Within rev-vdW-DF2, an ordered monolayer of the phosphonic acid C6H7O3P (R-PO(OH)2 → RPO3H* + ½ H2, R = phenyl) on bare tetragonal W2N(001), of the β-Mo2N type (3.64 molecules per nm², 2 per cell) is found to have a mean number of bonds to the surface of 2 per molecule and a mean bond length from the molecule's O to the surface's W of 2.14 Å.
An O atom (bonded to 3 Ga; 3.08 Å from the defect) at an O vacancy (charge +2; the missing O was bonded to 3 Ga; nearest metals Ga at 1.9 Å, Ga at 1.9 Å, Ga at 2.0 Å, Ga at 3.1 Å and Ga at 3.2 Å) in amorphous Ga2O3 was studied in r²SCAN (remark: not checked against measurements; a learned potential made the glass; without the cell's charged background, about 0.2 eV higher per unit of positive charge; with the core hole its sign may differ), where its initial-state O 1s binding-energy shift (relative to its element's mean in the defect-free film) equals -0.52 eV and its initial-state O 1s binding-energy shift (relative to the same atom without the defect) equals -0.18 eV.
Ti diffusion along the Σ11 (113)[1-10] symmetric tilt grain boundary in fcc Al was studied in GGA-PBEsol (remark: the same calculation in r2SCAN missed its lab check; may depend on the cell's width), where its activation energy in the easiest direction minus the bulk's equals -0.52 eV and its activation energy in the easiest direction minus the bulk's, plus the segregation energy equals -0.58 eV.
Within r²SCAN, zinc blende AlN with As on 2.08% of the anion sites (fully relaxed Al48N47As supercell) (remark: not checked against measurements) is found to have an energy relative to the wurtzite phase of 45.1 meV per formula unit.
Ar_i migration in NTa [P-62m, no. 189] (via kick-out of N by Ar, at the rate-limiting saddle point for 3D diffusion, Ar coordinated by 4 Ta and 6 N, host N off-lattice) was studied in r²SCAN, where its Bader charge of Ar equals -0.18 e and its Bader volume of Ar equals 11.2 Å³.
The recoil ejection of SiBr from the surface of Br-substituted H:Si(100)-(2×1) (6.8 Br/nm² replacing H, originally one H per dimer atom) (surface-normal impulse toward the vacuum on all of SiBr, linked to the slab by 3 Si–Si bonds, its Si located 2.10 Å below the uppermost atom, 1.18 nm² cell at 0 K) was studied in r²SCAN+rVV10 on r²SCAN geometries (remark: the same calculation in r2SCAN missed its lab check on differences between elements' cohesive energies), where its frozen-atom removal energy (to take neutral SiBr far away with every atom frozen) equals 6.47 eV.
Potassium substituting for yttrium (KY) in Al3N4Y [Cm, no. 8] (atomically ordered alloy) was studied in HSE (remark: this charge state isn't settled), where its distance from the K atom to its nearest neighbour, N (charge +4) equals 2.57 Å, its displacement of the K atom from the lattice site (charge +4) equals 1.80 Å, its distance from the K atom to its nearest neighbour, N (charge +3) equals 2.48 Å, its displacement of the K atom from the lattice site (charge +3) equals 0.43 Å, its distance from the K atom to its nearest neighbour, N (charge +1) equals 2.30 Å and its displacement of the K atom from the lattice site (charge +1) equals 0.30 Å.
Hf0.5Zr0.5O2 (Pca2₁) doped with Ti at 12.5% of the cation sublattice (epitaxial constraint: polar phase (111), biaxial strain 0%, orientation of lowest energy for this phase, 1 SQS, Hf14Zr14Ti4O64) was studied in HSE06 on r²SCAN+rVV10 geometries (remark: not checked against measurements), where its highest filled level relative to the polar Pca21 film's (aligned at the anions) equals 0.00 eV and its lowest empty level relative to the polar Pca21 film's (aligned at the anions) equals 0.00 eV.